Ag₂Al(100) (space group No. 15), t_film = 10.6 Å by GGA-PBEsol → calculated band gap 0.00 eV
TaOsSb, film, in (110) orientation,, roughly 13 angstroms thick, using the ordered phase's crystallographic axes, outermost antimony atoms replaced by phosphorus by MGGAC → calculated band gap 0.00 eV